{"compound": "rhombohedral K2BaSrI6", "space_group": "R3", "method": "DFT-r2SCAN", "computed band gap [eV]": 4.75}
{"compound": "monoclinic Pb2MgSnSe4", "space_group": "P2/m", "system": "+1.5% uniaxial strain along [010]", "method": "r2SCAN+rVV10+SOC", "energy relative to the unstrained cell [meV/atom]": 1.128, "uniaxial stress, positive in tension [GPa]": 0.921}